Simulation summary

Q: What does r2SCAN+rVV10 give for In2AgAsSe2 (I-4m2)?
A: The bulk modulus B0 is 55 GPa.

Q: What does r2SCAN+rVV10 give for PbP2S6 (R3)?
A: The shear modulus μ is 14 GPa and the Young's modulus E is 35 GPa.